| formula | space group | functional | transverse acoustic velocity vT in polycrystalline form [km s⁻¹] | Debye temperature (elastic) [K] |
|---|---|---|---|---|
| In4AlGaN6 | Pm, monoclinic | SOGGA11 | 3.039 | 421.2 |